Calculated properties

Task: estimate the CCSD(T)//ωB97X-D3(BJ) result for gaseous BClI (name: chloroiodoboron).
Answer: AIE 7.02 eV

Task: estimate the DFT-HSE06 result for nitrogen substituting for oxygen in amorphous indium gallium oxide with In:Ga = 1:1 (O site with initial bond lengths O–Ga = 1.89, 1.92, 2.20 Å and O–In = 2.16 Å) (remark: a learned potential made the glass; not checked against measurements, and a related check on crystals missed; a single hole may be bound too weakly; one site in one model; includes a lasting rearrangement of the glass).
Answer: (1+/0) donor level below the conduction band 0.76 eV and (1+/0) donor level above the valence band 2.05 eV